First-principles data

Crystal; Symmetry; Case; Functional; Remark; Result
diamond cubic elemental silicon; Fd-3m; complex of gallium at a substitutional site and zinc at a substitutional site, charge 0, spin 1/2, about Cs symmetry, nucleus: Ga with 3 Si at 2.36 to 2.38 Å, part of the defect, 4.12 Å from the atom with the most spin; PBEsol on HSE06 geometries; probably depends on the cell's size; Voronoi spin population of the atom 0.015 electrons
4H-carborundum; P6_3mc; complex of a carbon self-interstitial and an interstitial fluorine atom, 4H polytype, charge -2, spin 1/2, about Cs symmetry, nucleus: Si with 4 C at 1.84 to 1.89 Å, 4.39 Å from the atom with the most spin, mean of 2 alike; HSE06; -; "Voronoi spin population of the atom 0.014 electrons; s-projected spin magnetization within the atom's PAW sphere 0.003 electrons; PAW-sphere p spin population of the atom 0.005 electrons; N_d↑ − N_d↓ in the atom's PAW sphere 0.001 electrons"
zinc-blende SiGe; F-43m; vacancy of Ge, an ordered alloy, charge -2, spin 1, about D2d symmetry, nucleus: Ge with 4 Si at 2.40 to 2.42 Å, 6.37 Å from the atom with the most spin, mean of 4 alike; r2SCAN on HSE06 geometries; "a lower, rearranged state exists; the state is in doubt"; Voronoi spin population of the atom 0.015 electrons
rutile tin(IV) oxide; -; complex of a fluorine-for-oxygen substitution and a vacancy on the tin sublattice, charge -2, spin 1/2, about C1 symmetry, nucleus: Sn with 6 O at 2.03 to 2.07 Å, 3.95 Å from the atom with the most spin; r2SCAN on HSE06 geometries; -; Voronoi spin population of the atom 0.000 electrons
low quartz (silicon(IV) oxide); -; vanadium-for-silicon substitution, charge -1, spin 1, about C2 symmetry, nucleus: Si with 4 O at 1.58 to 1.63 Å, 3.16 Å from the atom with the most spin, mean of 2 alike, the lower in isotropic coupling's size of 2 such; r2SCAN on HSE06 geometries; -; Voronoi spin population of the atom 0.005 electrons
alpha-aluminum(III) oxide; -; silicon-for-aluminum substitution, charge 0, spin 1/2, about C3 symmetry, nucleus: O with 1 Si at 1.73 Å and 3 Al at 1.88 to 2.10 Å, 1.73 Å from the atom with the most spin, mean of 3 alike; r2SCAN on HSE06 geometries; this charge is never the stable one; Voronoi spin population of the atom 0.048 electrons
beta-Si3N4; P63/m; C on Si's site, charge +1, spin 1/2, about Cs symmetry, nucleus: Si with 4 N at 1.72 to 1.73 Å, 1.72 Å from the atom with the most spin; r2SCAN on HSE06 geometries; -; Voronoi spin population of the atom 0.007 electrons
wurtzite zinc monoxide; -; selenium-for-oxygen substitution, charge +1, spin 1/2, about C1 symmetry, nucleus: Se with 4 Zn at 2.38 to 2.49 Å, part of the defect and with the most spin; PBEsol on HSE06 geometries; -; Voronoi spin population of the atom 0.270 electrons